{"compound": "α-cristobalite SiO2(101) surface with 4.9 single silanol groups per nm²", "system": "band of the torsion of OH bonded to Zr (one mode per cell) at the reacting site before the step Zr-O-H* + Hf(NMe2)4 → Zr-O-Hf(NMe2)3* + HNMe2 (earlier: ZrCl4 binds at O-H and loses Cl as HCl, then H2O replaces the grafted group's Cl with OH, releasing HCl (three times)), cell area 1.6 nm²", "method": "PBEsol", "remark": "not checked against measurements; less sure, as it couples to atoms that were held; rough, from few k-points", "IR intensity per cell summed over both in-plane directions [km/mol]": 14}
{"compound": "silicon (100)-(2×1) surface with one OH group and one hydrogen atom per dimer and the groups lined up on one side of the row", "system": "band of the Hf-N stretch of N bonded to two C and Hf (3 modes per cell) at the reacting site after the step O-H* + Hf(NEtMe)4 → O-Hf(NEtMe)3* + HNEtMe, cell area 1.2 nm²", "method": "rev-vdW-DF2", "remark": "not checked against measurements; the product may have lower forms", "per-cell infrared absorption intensity for light polarized normal to the surface [km/mol]": 2.2}